Sc₃Sb₂AsSe₃Te₆, free-standing 2D crystal
functional: PET-MAD-S 1.6 (machine-learned potential)
remark: doubtful: the cell and its end members may not have kept one structure
enthalpy of mixing from the two-dimensional end members ScSbSeTe₂ and ScAsSeTe₂ of the same structure type: -3.084 meV atom⁻¹